Within r2SCAN+rVV10, KLi$_5$Se$_3$ (Amm2, orthorhombic) is found to have a wavenumber of the softest optical phonon of 75 cm-1, a top of the phonon spectrum at Γ with the LO–TO correction applied of 457 cm-1 and a total hyperbolic bandwidth of 165 cm-1.
AcAlO$_4$Sr (Cmcm, orthorhombic) was studied in r²SCAN, where its ε(0) equals 18.8.